Simulation summary

[r²SCAN with hybrid band edges] amorphous LaO₁.₀₉N₀.₂₇ on Si (remark: a learned potential made the glass; this method failed its lab check): conduction band offset (insulator minus the semiconductor) = 1.034 eV, valence band offset (barrier for holes from the semiconductor into the insulator) = 1.057 eV
[r²SCAN+rVV10 with HSE06 band edges] ThRh₃(111) (Pm3̄m) contact on Nb₂O₅(100) (C2/c) (remark: this method failed a lab check: a barrier's change between two metals on one substrate): Schottky barrier to the conduction band = 0.45 eV, Schottky barrier to the valence band = 3.66 eV
[r²SCAN+rVV10 with HSE06 band edges] LaNi₂(110) (Fd3̄m) contact on Zn₂SiO₄(112̄0) (R3̄) (remark: this method failed a lab check: a barrier's change between two metals on one substrate): Schottky barrier to the conduction band = 0.99 eV, Schottky barrier to the valence band = 3.86 eV
[r²SCAN+rVV10 with HSE06 band edges] I4/mmm Y2BiO2(103) on I41/amd HfSiO4(110) (remark: this method failed a lab check: a barrier's change between two metals on one substrate): Schottky barrier to the conduction band = 1.97 eV, Schottky barrier to the valence band = 5.32 eV
[r²SCAN+rVV10 with HSE06 band edges] ZnO(101̄0) (wurtzite structure)/Al(111) interface: Schottky barrier to the conduction band = -0.36 eV [observed: Al on ZnO: Schottky barrier for electrons 0 eV (single crystal, nonpolar face, vacuum-cleaved)]
[r²SCAN with hybrid band edges] amorphous Si₀.₆Al₀.₄O₁.₈ on monolayer MoSe₂ (remark: a learned potential made the glass; this method failed its lab check): conduction band offset (insulator minus the semiconductor) = 2.117 eV, valence band offset (barrier for holes from the semiconductor into the insulator) = 4.793 eV
[r²SCAN+rVV10 with HSE06 band edges] monolayer MoSSe (S side down) in contact with Pd(110) (remark: this method failed a lab check: a barrier's change between two contacts, against spectra): Schottky barrier to the conduction band = 0.781 eV, Schottky barrier to the valence band = 1.166 eV
[r²SCAN+rVV10 with HSE06 band edges] Si-terminated La₂SiO₅(010) (X1 oxyorthosilicate structure)/CuAu(101) interface: Schottky barrier to the conduction band = 2.61 eV
[r²SCAN with HSE06 band edges] NiGa/CdTe(110) contact (remark: this method failed a lab check: a barrier's change between two contacts on one III–V crystal; this method failed a lab check: a barrier's change between two nitrides or other such compounds on Si or Ge): Schottky barrier to the conduction band = 0.22 eV, Schottky barrier to the valence band = 1.02 eV
[r²SCAN+rVV10 with HSE06 band edges] Bi(0001) on Ta2O5(100) (B-type pentoxide structure): Schottky barrier to the conduction band = 0.57 eV
[HSE06 hybrid DFT] B_(Ge,Si) at the NiSi₀.₅Ge₀.₅(010)/Si₀.₅Ge₀.₅(001) interface, 1.62×10¹⁴ cm⁻² (remark: an idealized interface; the same calculation in r2SCAN failed its lab check): Schottky barrier height for electrons, φ_Bn = 0.82 eV, barrier height for hole injection from the contact = 0.10 eV
[r²SCAN+rVV10 with HSE06 band edges] GeO₂(100) (rutile structure)/Cu(001) interface: Schottky barrier to the conduction band = 0.55 eV
[r²SCAN with HSE06 band edges] PtGa₂/CdZnTe₂(001) contact (remark: this method failed a lab check: a barrier's change between two contacts on one III–V crystal; this method failed a lab check: a barrier's change between two nitrides or other such compounds on Si or Ge): Schottky barrier to the conduction band = 0.72 eV, Schottky barrier to the valence band = 0.76 eV
[r²SCAN with HSE06 band edges] RhIn/Si(100) contact (remark: this method failed its lab check): Schottky barrier to the conduction band = 0.69 eV, Schottky barrier to the valence band = 0.43 eV
[r²SCAN+rVV10 with HSE06 band edges] HoTl(100) (Pm3̄m) contact on IrAs₃(100) (Im3̄) (remark: this method failed a lab check: a barrier's change between two metals on one substrate; 4f levels left out): Schottky barrier to the conduction band = 1.06 eV, Schottky barrier to the valence band = -0.34 eV
[r²SCAN+rVV10 with HSE06 band edges] monolayer PdS2 on Au(100) (remark: this method failed a lab check: a barrier's change between two contacts, against spectra): Schottky barrier to the conduction band = 0.585 eV, Schottky barrier to the valence band = 1.652 eV